First-principles data

| formula | space group | system | method | result |
|---|---|---|---|---|
| La2Fe4AlSi3 | Amm2 | - | DFT-r2SCAN | ρ 5.70 g cm⁻³; energy above the lowest-energy combination of other phases 118 meV per atom; atomisation energy per atom 4.79 eV per atom; density of states at the Fermi energy 0.58 per eV per atom |
| Ti2MoFe6 | P6_3/mmc | - | DFT-r2SCAN | ρ 7.37 g cm⁻³; energy above the lowest-energy combination of other phases 70 meV per atom; atomisation energy per atom 4.85 eV per atom; density of states at the Fermi energy 0.80 per eV per atom |
| Bi3Mn4O6(O2)4 | P1 | - | r2SCAN+U | ρ 6.28 g cm⁻³ |
| Mo4Si | R32 | - | DFT-r2SCAN | ρ 9.22 g cm⁻³; energy above the lowest-energy combination of other phases 35 meV per atom; atomisation energy per atom 5.67 eV per atom; density of states at the Fermi energy 0.51 per eV per atom |
| HfNb2C3 | P6_3mc | no spin | DFT-r2SCAN | ρ 9.54 g cm⁻³; atomisation energy per atom 7.82 eV per atom; density of states at the Fermi energy 0.129 per eV per atom |
| CoAlB | I-4m2 | - | DFT-r2SCAN | ρ 5.58 g cm⁻³; energy above the lowest-energy combination of other phases 93 meV per atom; atomisation energy per atom 5.10 eV per atom; density of states at the Fermi energy 0.32 per eV per atom |
| Hf2Mo2N | Fd-3m | - | DFT-r2SCAN | ρ 12.08 g cm⁻³; energy above the lowest-energy combination of other phases 102 meV per atom; atomisation energy per atom 6.53 eV per atom; density of states at the Fermi energy 0.38 per eV per atom |
| KTaS4 | P3_1 | - | DFT-r2SCAN | ρ 2.62 g cm⁻³; energy above the lowest-energy combination of other phases 56 meV per atom; atomisation energy per atom 4.48 eV per atom |